DFT results

1. MoSSe on MoSi2N4: r2SCAN+rVV10 with HSE06 band edges (remark: this method failed a lab check: barrier for holes) VBO (MoSi2N4 − MoSSe) -0.427 eV
2. vertical MoSe2/SnS heterostructure of monolayers: r2SCAN+rVV10 with HSE06 band edges (remark: this method failed a lab check: barrier for holes) VBO (SnS − MoSe2) 0.447 eV
3. vertical MoSeS/PtTeS heterostructure of monolayers: r2SCAN+rVV10 with HSE06 band edges (remark: this method failed a lab check: barrier for holes) VBO (PtTeS − MoSeS) -0.133 eV
4. WTeSe on SnS: r2SCAN+rVV10 with HSE06 band edges (remark: this method failed a lab check: barrier for holes) VBO (SnS − WTeSe) 0.257 eV
5. vertical GaTe/HfS2 heterostructure of monolayers: r2SCAN+rVV10 with HSE06 band edges (remark: this method failed a lab check: barrier for holes) VBO (HfS2 − GaTe) -1.20 eV
6. vertical PbI2/SnSe2 heterostructure of monolayers: r2SCAN+rVV10 with HSE06 band edges (remark: this method failed a lab check: barrier for holes) VBO (SnSe2 − PbI2) 0.324 eV
7. vertical PtSTe/In2Se3-tet heterostructure of monolayers: r2SCAN+rVV10 with HSE06 band edges (remark: this method failed a lab check: barrier for holes) VBO (In2Se3-tet − PtSTe) -0.496 eV
8. vertical CdBr2/SbI3 heterostructure of monolayers: r2SCAN+rVV10 with HSE06 band edges (remark: this method failed a lab check: barrier for holes) VBO (SbI3 − CdBr2) 1.46 eV